First-principles data

## VCoO4 (Cmcm)
DFT (r2SCAN) results
D_calc: 4.55 g/cc
formation energy ΔE_cp relative to the most competing phases: 21 meV/atom
atomization energy per atom: 5.44 eV atom⁻¹

## TcTi2 (I4/mmm)
DFT-PBEsol results
D_calc: 7.03 g/cc
total DOS at the Fermi energy: 1.40 per eV per atom

## Fe4MnCrAs2 (Amm2)
DFT (r2SCAN) results
D_calc: 7.14 g/cc
atomization energy per atom: 4.06 eV atom⁻¹
total DOS at the Fermi energy: 0.447 per eV per atom

## SnPtF6 (R-3)
DFT (r2SCAN) results
D_calc: 6.19 g/cc
atomization energy per atom: 3.79 eV atom⁻¹

## Gd3Ba2H13 (P1)
DFT-PBE results
D_calc: 5.64 g/cc
formation energy ΔE_cp relative to the most competing phases: 32 meV/atom
atomization energy per atom: 2.99 eV atom⁻¹

## Cd(OH)2·3H2O (C2)
r2SCAN+rVV10 results
D_calc: 2.91 g/cc
formation energy ΔE_cp relative to the most competing phases: 36 meV/atom
atomization energy per atom: 3.52 eV atom⁻¹

## PdSr2O3 (Immm)
DFT (r2SCAN) results
D_calc: 6.05 g/cc
formation energy ΔE_cp relative to the most competing phases: -39 meV/atom
atomization energy per atom: 4.98 eV atom⁻¹
observed: density 6.06 g/cm³ (X-ray density, X-ray powder diffraction)

## molybdenum mononitride (R3m), no spin
DFT (r2SCAN) results
D_calc: 8.79 g/cc
atomization energy per atom: 5.65 eV atom⁻¹
total DOS at the Fermi energy: 0.463 per eV per atom
observed: MoN (phase not stated): density 9180 kg/m³

## Cu2MoTe4 (I-42m)
r2SCAN+rVV10 results
D_calc: 6.31 g/cc
formation energy ΔE_cp relative to the most competing phases: 53 meV/atom
atomization energy per atom: 3.59 eV atom⁻¹

## VCl2F2 (P2/c)
r2SCAN+rVV10 results
D_calc: 2.81 g/cc
formation energy ΔE_cp relative to the most competing phases: 23 meV/atom
atomization energy per atom: 4.14 eV atom⁻¹

## MgCaTe2 (Pna21)
DFT-PBE results
D_calc: 3.64 g/cc
formation energy ΔE_cp relative to the most competing phases: 111 meV/atom
atomization energy per atom: 3.22 eV atom⁻¹

## ThTl2F6 (Pccm)
DFT (r2SCAN) results
D_calc: 5.93 g/cc
formation energy ΔE_cp relative to the most competing phases: 113 meV/atom
atomization energy per atom: 4.95 eV atom⁻¹